With r2SCAN+rVV10, we obtain for anatase TiO$_{2}$(101) with 2.6 HBr per nm² adsorbed on the clean surface (1.16 nm^2 surface supercell) a mean Bader charge (added Br bonded to 1 Ti) of -0.54 e and a mean Br-Ti bond length (added Br bonded to 1 Ti) of 2.458 Å.